Computed values

the gas-phase dissociative electron attachment e⁻ + GeMe(CF3) → GeMe + CF3⁻ was studied in CCSD(T)//ωB97X-D3(BJ) (remark: not checked against measurements), where its thermodynamic energy threshold E$_{thr}$ at 0 K equals 1.06 eV.
the electron-induced dipolar dissociation of gaseous POF$_{3}$ into F⁻ and POF$_{2}$⁺ was studied in r2SCAN-D4//ωB97X-D3(BJ) (remark: not checked against measurements), where its thermodynamic energy threshold E$_{thr}$ at 0 K equals 12.74 eV.
Within B2GP-PLYP-D3(BJ)//ωB97X-D3(BJ), the gas-phase dissociative ionization e⁻ + MgH(NH2) → Mg(NH2) + H⁺ + 2 e⁻ (remark: not checked against measurements) is found to have a thermodynamic energy threshold E$_{thr}$ at 0 K of 16.46 eV.
the gas-phase dissociative electron attachment e⁻ + Ti(GeH3)Cl3 → TiCl3⁻ + GeH3 was studied in ωB97M-V//ωB97X-D3(BJ) (remark: not checked against measurements), where its thermodynamic energy threshold E$_{thr}$ at 0 K equals -0.72 eV.
Within B2GP-PLYP-D3(BJ)//ωB97X-D3(BJ), the gas-phase electron-impact dissociative ionization e + SnH$_{2}$(NH$_{2}$) → SnH(NH$_{2}$)⁺ + H + 2e (remark: not checked against measurements) is found to have a thermodynamic energy threshold E$_{thr}$ at 0 K of 9.85 eV.
Within PBE0-D3(BJ)//ωB97X-D3(BJ), the gas-phase dissociative electron attachment e⁻ + Hguan → CH3CHNHC(N(CH3)2)NCH(CH3)2⁻ + CH3 (parent molecule: N,N'-diisopropyl-N'',N''-dimethylguanidine) (remark: not checked against measurements) is found to have a thermodynamic energy threshold E$_{thr}$ at 0 K of 3.23 eV.
the gas-phase electron-impact dissociative ionization e + MgI$_{2}$ → MgI⁺ + I + 2e was studied in PBE0-D3(BJ)//ωB97X-D3(BJ) (remark: not checked against measurements), where its thermodynamic energy threshold E$_{thr}$ at 0 K equals 10.83 eV.
dissociative electron attachment to gas-phase In(OAc)$_{3}$ producing In(OAc)$_{2}$⁻ and OAc was studied in B2GP-PLYP-D3(BJ)//ωB97X-D3(BJ) (remark: not checked against measurements), where its thermodynamic energy threshold E$_{thr}$ at 0 K equals 1.45 eV.
Within PBE0-D3(BJ)//ωB97X-D3(BJ), the gas-phase ion-pair formation e⁻ + BMe(NMe3) → B(NMe3)⁺ + CH3⁻ + e⁻ (remark: not checked against measurements) is found to have a thermodynamic energy threshold E$_{thr}$ at 0 K of 8.88 eV.
the gas-phase dissociative ionization e⁻ + Si(OH)3(OEt) → Si(OH)3 + OEt⁺ (rearranged) + 2 e⁻ was studied in B2GP-PLYP-D3(BJ)//ωB97X-D3(BJ) (remark: not checked against measurements), where its thermodynamic energy threshold E$_{thr}$ at 0 K equals 11.57 eV.
the reaction Ni(CO)$_{3}$(OH$_{2}$)(g) + e⁻ → Ni(CO)$_{3}$⁺(g) + H$_{2}$O(g) + 2e⁻ was studied in PBE0-D3(BJ)//ωB97X-D3(BJ) (remark: not checked against measurements; the double hybrid and the other functionals disagree), where its thermodynamic energy threshold E$_{thr}$ at 0 K equals 8.04 eV.
the gas-phase dissociative electron attachment e⁻ + TaMe4 → TaMe3⁻ + CH3 was studied in CCSD(T)//ωB97X-D3(BJ) (remark: not checked against measurements; a structure keeps a stray imaginary mode; a ground state's spin is unsure), where its thermodynamic energy threshold E$_{thr}$ at 0 K equals 2.53 eV.
the gas-phase dissociative ionization e⁻ + GeMe2 → GeMe + CH3⁺ + 2 e⁻ was studied in B2GP-PLYP-D3(BJ)//ωB97X-D3(BJ) (remark: not checked against measurements; a structure keeps a stray imaginary mode), where its thermodynamic energy threshold E$_{thr}$ at 0 K equals 12.46 eV.
Within ωB97M-V//ωB97X-D3(BJ), the gas-phase dissociative electron attachment e⁻ + AlMe2(NiPr2) → AlMe2 + NiPr2⁻ (remark: not checked against measurements) is found to have a thermodynamic energy threshold E$_{thr}$ at 0 K of 3.34 eV.
Within PBE0-D3(BJ)//ωB97X-D3(BJ), the gas-phase ion-pair formation e⁻ + Zn(nBu) → Zn⁺ + nBu⁻ + e⁻ (remark: not checked against measurements) is found to have a thermodynamic energy threshold E$_{thr}$ at 0 K of 9.95 eV.
the gas-phase dissociative ionization e⁻ + InMe2(CH2Ph) → InMe2 + CH2Ph⁺ + 2 e⁻ was studied in ωB97M-V//ωB97X-D3(BJ) (remark: not checked against measurements), where its thermodynamic energy threshold E$_{thr}$ at 0 K equals 9.44 eV.